The P-Mg pair (P_C–Mg_Si) in 4H-SiC (4H polytype, charge +2, spin 3/2, on the quasi-cubic site of C and the quasi-cubic site of Si, about C3v symmetry, nucleus: C with 4 Si at 1.87 to 1.90 Å, 2.85 Å from the atom with the most spin, mean of 6 alike) was studied in PBEsol on HSE06 geometries, where its isotropic ¹³C hyperfine coupling constant equals 2.58 MHz, its anisotropic ¹³C HFC A_aniso (A∥ = A_iso + 2A_aniso) equals 2.24 MHz and its net unpaired spin inside the atomic Voronoi polyhedron equals 0.068 electrons. Within hybrid DFT (HSE06), a substitutional Li impurity (Li_C) in cubic diamond (C) (charge -2, spin 1/2, about C3v symmetry, nucleus: C with 3 C at 1.47 to 1.50 Å and 1 Li at 1.70 Å, 2.8 Å from the atom with the most spin, mean of 3 alike) is found to have an isotropic ¹³C hyperfine coupling constant of 20.8 MHz, an anisotropic ¹³C HFC A_aniso (A∥ = A_iso + 2A_aniso) of 9.34 MHz, a net unpaired spin inside the atomic Voronoi polyhedron of 0.071 electrons, a l = 0 projected spin population in the atom's PAW sphere of 0.004 electrons and a local p-channel spin population (PAW-sphere projection) of 0.048 electrons.